[transition-state theory on rev-vdW-DF2//r²SCAN+rVV10 (no better than guessing on published processes)] wurtzite CoO(0001) with 5.7 bridging OH per nm² (a model of cobalt's native oxide) versus amorphous SiO2 with 4.1 OH per nm², initial uptake of tricarbonyl(trimethylenemethane)ruthenium after the inhibitor acetylacetone (enol) (100 Pa; a layer with a one-molecule gap in each cell wherever it stays), precursor at 10 Pa (remark: this method missed its lab check on sticking probabilities; first steps on ideal surfaces, not a film's selectivity; one patch of a glass that a learned potential made; the limits are for a further step that takes 1 s or no time; the reference surface relaxed to a lower form; the slab has a lower form; this approach missed its lab check on selectivity; this method nearly closes the oxide's gap; uptake on oxidised Co may be too high): lower limit of log10 of the uptake rate on oxidised Co over that on SiO2 at 250 °C = -0.2, upper estimate of the log10 relative uptake rate, surface-oxidized Co versus SiO2, at 250 °C = 2.2